Simulation summary

crystal	space group	case	method	remark	result
Al3Ru2	I4/mmm	random distribution of Ru on the Al sublattice, defect concentration 10% on the Al sublattice, 6.0 per 100 sites overall, FM starting configuration, frozen lattice, orientationally averaged	r2SCAN + Kubo-Greenwood on PBEsol geometries	this functional tends to overestimate metals' moments	spin-up residual resistivity (spin parallel to the initial moments) 400 μΩ cm; spin-down residual resistivity (spin antiparallel to the initial moments) 390 μΩ cm
nickel monosilicide	Pnma	random distribution of V on the Ni sublattice, defect concentration 24% on the Ni sublattice, 12.0 per 100 sites overall, FM starting configuration, frozen lattice, orientationally averaged	PBEsol + Kubo-Greenwood	a cell changed shape, which a film might not allow	spin-up residual resistivity (spin parallel to the initial moments) 410 μΩ cm; spin-down residual resistivity (spin antiparallel to the initial moments) 410 μΩ cm
a-Ni48Al12O40	-	melt-quenched, FM initial guess, ions held fixed	r2SCAN + Kubo-Greenwood on PBEsol geometries	the same calculation in PBEsol missed its lab check on glasses; the cells have too few levels near the Fermi level for a sure extrapolation; the true value may be far higher, owing to localization; functionals differ widely on it; its elements have begun to separate, so it may depend on the cell's size; this functional tends to overestimate metals' moments; a learned potential made the glass	residual resistivity of the spin channel parallel to the starting moments 3200 μΩ cm; spin-resolved residual resistivity, spin antiparallel to the initial moments 1100 μΩ cm
Al3Zr4	P6/mmm	vacancies created by randomly removing Zr atoms, defect concentration 11% on the Zr sublattice, 6.2 per 100 sites overall, FM starting configuration, frozen lattice, orientationally averaged	PBEsol + Kubo-Greenwood	many defects may have changed form on relaxing; relaxed without spin	spin-up residual resistivity (spin parallel to the initial moments) 240 μΩ cm; spin-down residual resistivity (spin antiparallel to the initial moments) 240 μΩ cm
titanium monosilicide	Pnma	vacancies created by randomly removing Si atoms, defect concentration 12% on the Si sublattice, 6.2 per 100 sites overall, FM starting configuration, frozen lattice, orientationally averaged	PBEsol + Kubo-Greenwood	may be somewhat high, as the method gives the perfect crystal a resistivity too; the host has few or slow carriers, so it may be off severalfold; relaxed without spin	spin-up residual resistivity (spin parallel to the initial moments) 310 μΩ cm; spin-down residual resistivity (spin antiparallel to the initial moments) 320 μΩ cm